According to hybrid DFT (HSE06), tetragonal LaY₄ (I4/m, #87) has a computed energy band gap of 0.00 eV. At the rVV10 level, orthorhombic GaInSe₃ (Cmc2₁, #36) shows a computed energy band gap of 0.43 eV. At the SCAN0 level, tetragonal At₂CsFr (P4/mmm, #123) (-0.8% isotropic strain within the (001) plane) shows a computed energy band gap of 4.53 eV. According to HSE06+D3(BJ), monoclinic SSe₇Zr₄ (Cm, #8) has a computed energy band gap of 0.81 eV. According to hybrid DFT (HSE06), orthorhombic NSc₂Sn (Immm, #71) has a computed energy band gap of 0.00 eV. At the hybrid DFT (HSE06) level, rhombohedral cadmium telluride (R3m, #160) shows a computed energy band gap of 1.65 eV. When CdTe (F-43m) is measured, the band gap is 1.4 eV (298 K, direct). According to r²SCAN+SOC, trigonal In₂MgPt₃ (P3̄m1, #164) has a computed energy band gap of 0.00 eV. According to DFT (r2SCAN), Ba3SrNb2O9 (P-3m1) (-4.5% biaxial strain in the (10-10) plane) has a computed energy band gap of 3.31 eV. According to hybrid DFT (HSE06), tetragonal AsGeMo (P4/nmm, #129) has a computed energy band gap of 0.00 eV. According to GW (G0W0@r²SCAN), monoclinic Cd₂Cs₂SSe₂ (C2/m, #12) has a computed energy band gap of 2.68 eV. At the hybrid DFT (HSE06) level, Ca4Sn6AlZn (P1) shows a computed energy band gap of 0.00 eV. According to r²SCANh+SOC, monoclinic AlAs₆BGaIn₃ (Cm, #8) has a computed energy band gap of 0.66 eV.